DFT results

Task: estimate the MACE-MPA-0 (machine-learned potential) result for V3Ag2 (I4/mmm) (remark: doubtful: it relaxed to a cell whose proportions differ from the given one's by over 8%).
Answer: lowest zone-center optical phonon frequency (negative if imaginary) 73.49 cm^-1

Q: What does PBEsol give for Fe4Pd5 (I4/mmm)?
A: The lowest zone-center optical phonon frequency (negative if imaginary) is 65.67 cm^-1.